First-principles data

1. Cu₆TaTi₂ in P6/mmm, no. 191: DFT-LDA D(E) averaged from about 0.2 eV below to about 0.2 eV above E_F 0.512 states/eV per atom
2. ordered GaAs₀.₂₅Sb₀.₇₅ in I4̄2m, no. 121: vdW-DF-C09 calculated electronic band gap 0.00 eV [experiment: GaAs0.25Sb0.75 (alloy, F-43m): band gap = 0.68 eV (polycrystal, 300 K, optical)]